Computed values

Task: estimate the a mean-field microkinetic model on r2SCAN+rVV10//rev-vdW-DF2 (worse than guessing on published processes) result for Mo thermal ALD on Mo(321) with MoCl5 as the precursor and HCOOH as the co-reactant (doses: 10 Pa for 2 s then 100 Pa for 10 s, with 5 s purges) (remark: this model missed its lab check; every site acts as a step edge in the model; no growth of Mo, with solid MoCl2 favoured; that may be false, as this functional puts deposition too far uphill).
Answer: net Mo growth per cycle (100 °C) 0.00 atoms/nm², net Mo growth per cycle (200 °C) 0.00 atoms/nm², net Mo growth per cycle (300 °C) 0.00 atoms/nm² and net Mo growth per cycle (400 °C) 0.00 atoms/nm²